Within r2SCAN, the (041) surface of Sc2Ni2Sn (Cmmm) (no spin) is found to have an E$_{vac}$ − E$_{F}$ of 3.87 eV.
The (114) surface of CaCu2P2 (I4/mmm) was studied in r2SCAN, where its E$_{vac}$ − E$_{F}$ equals 3.70 eV.
Within r2SCAN, a Co3 Y1(110) slab (Cmcm) is found to have an E$_{vac}$ − E$_{F}$ of 3.18 eV.
an Al1 Fe3 Ho2(11$\bar{2}$3) slab (R$\bar{3}$m) was studied in r2SCAN, where its E$_{vac}$ − E$_{F}$ equals 3.45 eV.
an In5 Ni3 Tm2(100) slab (Cmc2$_{1}$) (without spin polarization) was studied in r2SCAN, where its E$_{vac}$ − E$_{F}$ equals 4.18 eV.
The (10-12) surface of hexagonal MnNiGe (P63/mmc) was studied in r2SCAN, where its E$_{vac}$ − E$_{F}$ equals 4.35 eV.
Within r2SCAN, a Ga6 Mn1(001) slab (P2$_{1}$/m) is found to have an E$_{vac}$ − E$_{F}$ of 4.17 eV.
Within r2SCAN, a Co1 Ga1 Mg1(011) slab (Imma) is found to have an E$_{vac}$ − E$_{F}$ of 3.33 eV.
The (132) surface of Mn2Co3Si (Cmmm) was studied in r2SCAN, where its E$_{vac}$ − E$_{F}$ equals 4.55 eV.
a P1 Ta1 Zr1(103) slab (Pnma) was studied in r2SCAN+rVV10, where its E$_{vac}$ − E$_{F}$ equals 4.26 eV.
The (100) surface of SnIrO4 (Cmmm) was studied in r2SCAN, where its E$_{vac}$ − E$_{F}$ equals 5.81 eV.
The (111) surface of NiSn2 (Fm-3m) (no spin) was studied in r2SCAN, where its E$_{vac}$ − E$_{F}$ equals 4.33 eV.
a Ni5 P2 Th1(121) slab (Immm) (without spin polarization) was studied in r2SCAN, where its E$_{vac}$ − E$_{F}$ equals 4.12 eV.
Within r2SCAN, the (133) surface of La2Rh5B4 (Fmmm) is found to have an E$_{vac}$ − E$_{F}$ of 3.58 eV.
a Ca1 Hg8(110) slab (I4/mmm) was studied in r2SCAN, where its E$_{vac}$ − E$_{F}$ equals 3.83 eV.
an Ag2 Ca1 Cd9(210) slab (I4$_{1}$/amd) was studied in r2SCAN, where its E$_{vac}$ − E$_{F}$ equals 3.94 eV.